- SnW$_{3}$S$_{7}$Se [#156]: rev-vdW-DF2 volume 19 Å^3/atom
- OsFeNi$_{6}$ intermetallic [#12]: MACE-MPA-0 (machine-learned potential) volume 12 Å^3/atom
- tungsten molybdenum nitride (W$_{4}$MoN$_{5}$) [#8]: PET-MAD-S 1.6 (machine-learned potential) volume 10 Å^3/atom
- Mg2CdSnO4 [Pmm2]: rev-vdW-DF2 formation energy -1.8 eV per atom
- GaAlAsSb [#160], +1% biaxial strain parallel to (0001): PET-MAD-S 1.6+D3(BJ) (machine-learned potential) frequency of the lowest Γ-point optical mode (negative values denote imaginary frequencies) 58.67 cm⁻¹
- rhenium antimonide (ReSb$_{4}$) [#2], +1% biaxial strain in (100), no Poisson relaxation: PET-OMat-S (machine-learned potential) strain energy 2.732 meV/atom, ⟨σ$_{∥}$⟩ (tension positive) 1.582 GPa
- yttrium scandium aluminum nitride (YSc$_{6}$AlN$_{8}$) [#12]: PET-OMat-S (machine-learned potential) (remark: without LO-TO splitting) ω$_{max}$(Γ) 640 cm⁻¹
- vanadium titanium oxide (VTiO$_{4}$) [#65]: PBE volume 10 Å^3/atom
- Co$_{3}$Ni$_{3}$GeSi$_{2}$ [#6], lattice parameters set to Pd$_{3}$Ni$_{3}$GeSi$_{2}$ values: PBEsol nearest-neighbor distance averaged over all atoms 2.356 Å, first-shell ⟨d⟩ at the Co site 2.636 Å
- thorium titanium boride (ThTiB$_{4}$) [#65]: LAK computed energy gap 0.0 eV
- WCu [P4/nmm]: r2SCAN crystal density 14.61 g cm⁻³, nearest-neighbor distance averaged over all atoms 2.581 Å, a 3.187 Å, unit cell dimension c 5.535 Å, mean bond length between the W site and its 14 nearest neighbours 2.834 Å
- Na$_{3}$AsSe$_{4}$ [#114]: PBE formation energy -0.7 eV per atom
- LiNbO2 [P63/mmc], +1% biaxial strain in the (0001) plane, other dimensions held: HSE06@PBE computed lowest direct bandgap 2.303 eV
- TaW$_{2}$ intermetallic [#69], +1.5% biaxial strain parallel to (001): PBE density of states N(E) averaged over approximately E$_{F}$ ± 0.2 eV 0.477 states/eV per atom, mean magnitude of the group velocity on the Fermi surface 7.190 10⁵ m/s, strain energy 9.016 meV/atom, ⟨σ$_{∥}$⟩ (tension positive) 5.535 GPa
- TaO2, sheet: MACE-MPA-0 (machine-learned potential) average in-plane Young's modulus of the sheet 204.7 N/m
- magnesium copper bismuth antimonide (Mg$_{4}$CuBi$_{2}$Sb$_{3}$) [#6]: PET-OMAD-S (machine-learned potential) (remark: without LO-TO splitting) ω$_{max}$(Γ) 272 cm⁻¹
- NaAgClBr [#160]: RPBE average electron effective mass 0.33 mₑ
- yttrium scandium indium nitride (Y$_{2}$ScInN$_{4}$) [#166]: r2SCAN average electron effective mass 0.43 mₑ
- SiGe3O8 [C2], -2.4% biaxial strain in the (010) plane, other dimensions held: GLLB-SC computed energy gap 6.6 eV
- Ga$_{2}$BAs$_{2}$Sb [#8]: PET-OMat-S (machine-learned potential) volume 22 Å^3/atom
- InGa2As3 [Imm2]: PBEsol+D3(BJ) volume 24 Å^3/atom
- FeRh$_{2}$Ni intermetallic [#187], lattice parameters set to FeCo$_{2}$Ni values: PBEsol (remark: doubtful) spin polarisation in the vicinity of the Fermi level 38.34 %
- T′-Nd$_{2}$CuO$_{4}$ [#139]: PBE a 3.953 Å, unit cell dimension c 11.98 Å, crystal density 7.379 g cm⁻³, nearest-neighbor distance averaged over all atoms 2.178 Å, shortest O–X distance (X in the first shell) 1.976 Å, maximum distance from O to its first-shell neighbors 2.329 Å; vs expt.: a = 3.941, c = 12.163 Å (Nd2CuO4 type (T')), density 7.3 g/cm³ (tetragonal)
- barium calcium lead oxide (BaCa$_{2}$PbO) [#123]: PBE frequency of the lowest Γ-point optical mode (negative values denote imaginary frequencies) 42.77 cm⁻¹